Calculated properties

alpha-PbO2-type GeO2 was studied in PBE (remark: doubtful), where its energy relative to the P3221 phase equals 4.87 meV/atom. trigonal Se (space group P3_121) was studied in PBE+D3(BJ) (remark: doubtful: it relaxed to a cell whose proportions differ from the given one's by over 8%), where its energy relative to the P3221 phase equals -0.01 meV/atom. Within PBE+D3(BJ), high quartz (SiO2) is found to have an energy relative to the P3221 phase of 40.45 meV/atom. HgTe (space group F-43m) was studied in r²SCAN (remark: doubtful: it includes the strain energy of another functional's geometry), where its energy relative to the P3221 phase equals -51.72 meV/atom.